Computed values

r²SCAN predicts that defect complex of an oxygen vacancy and an added hydrogen atom near the a-HfO<sub>2</sub>/a-In<sub>3</sub>GaZn<sub>2</sub>O<sub>8</sub> heterointerface (depth in a-HfO<sub>2</sub> = 0.8 Å, relative to interface 1) (remark: one site in one model; shallow levels aren't counted; the passivant doesn't stay bonded at the defect; the defect moves or rebonds away from this site) has a charge state stable throughout the band gap of amorphous In<sub>3</sub>GaZn<sub>2</sub>O<sub>8</sub> of 3 e.
TASK predicts that Sn on In's site near the interface of amorphous Al2O3 on amorphous In3GaZn2O8 (6.6 Å into the amorphous In3GaZn2O8 from interface 1) (remark: one site in one model; shallow levels aren't counted) has a charge state stable throughout the band gap of amorphous In<sub>3</sub>GaZn<sub>2</sub>O<sub>8</sub> of 1 e.